DFT results

Calculations on Ca5LaIn6 (Cmmm) with r²SCAN yield a reflectance (450 nm) of 61 %, a reflectance (550 nm) of 58 %, a reflectance (633 nm) of 61 % and a reflectance (650 nm) of 62 %.
With r²SCAN, we obtain for TaWNi6 (Pmm2) a reflectance (450 nm) of 59 %, a reflectance (550 nm) of 59 %, a reflectance (633 nm) of 59 % and a reflectance (650 nm) of 59 %.